Simulation summary

formula; space group; case; functional; remark; result
(11-20) FeCo6 surface; R-3m; 3.7 Å slab; PBEsol; -; "DOS near E_F (about ±0.2 eV) 1.304 states/eV per atom; spin polarisation near the Fermi level -76.49 %; largest atomic spin magnetic moment 2.858 μ_B"
MgBi; -; film, in (11-20) orientation,, roughly 9 Å in thickness, outermost Mg sites occupied by Zn; PBEsol; -; DOS near E_F (about ±0.2 eV) 0.319 states/eV per atom
(101) FeCu4Al5 surface; P4/mmm; 8.6 Å slab; r2SCAN; doubtful; DOS near E_F (about ±0.2 eV) 0.364 states/eV per atom
CoNiGeSi; Pmc2_1; -; PBEsol; -; DOS near E_F (about ±0.2 eV) 0.334 states/eV per atom
MnMoN2; P6_3/mmc; -; PBE; -; "DOS near E_F (about ±0.2 eV) 0.398 states/eV per atom; largest atomic spin magnetic moment 2.278 μ_B"
CoNiRu; Imm2; -; PBEsol; -; "DOS near E_F (about ±0.2 eV) 1.227 states/eV per atom; average band velocity magnitude at E_F 2.542 10⁵ m/s"
auricupride (Cu3Au); -; (111) slab, 8.6 Å slab; optB86b-vdW; doubtful: the k-mesh, or the interpolation on it, may be too coarse; DOS near E_F (about ±0.2 eV) 0.207 states/eV per atom
(100) YAg2 surface; I4/mmm; 7.3 Å slab; LDA; -; DOS near E_F (about ±0.2 eV) 0.656 states/eV per atom